cubic K<sub>8</sub>SeS<sub>3</sub> [#221] by GGA-PBE => crystal density 1.891 g/cm^3, mean nearest-neighbor separation 3.255 Å, a-axis length 7.538 Å, average distance from the K site to its 10 nearest neighbors 3.567 Å
Pb3SSe2 [P-3m1] by GGA-PBEsol (remark: without LO-TO splitting) => top zone-centre optical mode 201 cm⁻¹
hexagonal TaNbN<sub>2</sub> [#187] by r²SCAN (remark: doubtful: it includes the strain energy of another functional's geometry) => enthalpy of formation -1.36 eV atom⁻¹
monoclinic TaW<sub>3</sub>Se<sub>5</sub>Te<sub>3</sub> [#6] by vdW-DF-cx (remark: doubtful: it includes the strain energy of another functional's geometry) => enthalpy of formation -0.41 eV atom⁻¹
SnTeO5 [Amm2], on the lattice of SnWO5 by GGA-PBEsol (remark: doubtful) => near-Fermi-level density of states (DOS, window half-width ≈ 0.4 eV) 0.130 states/eV per atom
trigonal Ge<sub>5</sub>Si<sub>3</sub> [#156], -0.5% uniaxial strain along [11-20] by Tersoff (force field) => average volume per atom 21.5 Å³/atom
tetragonal Al<sub>5</sub>P<sub>2</sub>As<sub>2</sub>Sb [#119] by GGA-PBEsol => wavenumber of the lowest-lying optical phonon at the Brillouin zone centre (negative if imaginary) 58.51 cm⁻¹
L12 MnNi<sub>3</sub> [#221], +2% uniaxial strain along [111] by MACE-MPA-0 (machine-learned potential) => strain energy 4.275 meV per atom, uniaxial normal stress (compression negative) 5.946 GPa
trigonal GaB<sub>5</sub>N<sub>3</sub>P<sub>3</sub> [#156], at 3 GPa by r2SCAN+D3(BJ) => a-axis length 2.761 Å, unit-cell parameter c 17.27 Å, crystal density 3.766 g/cm^3, mean nearest-neighbor separation 1.732 Å, minimum first-shell distance around B 1.543 Å, distance from B to its farthest first-shell neighbor 1.890 Å
rhombohedral Zn<sub>2</sub>SSe [#160], +1.2% uniaxial strain along [0001] by Stillinger-Weber (force field) => strain energy 1.064 meV per atom, uniaxial normal stress (compression negative) 1.334 GPa
tetragonal ScInAl<sub>2</sub>N<sub>4</sub> [#82] by GGA-PBEsol => a-axis length 4.685 Å, unit-cell parameter c 9.072 Å, crystal density 4.500 g/cm^3, mean nearest-neighbor separation 1.958 Å, minimum first-shell distance around N 1.902 Å, distance from N to its farthest first-shell neighbor 2.159 Å
hexagonal GeSi<sub>5</sub> [#187] by r²SCAN => enthalpy of formation 0.02 eV atom⁻¹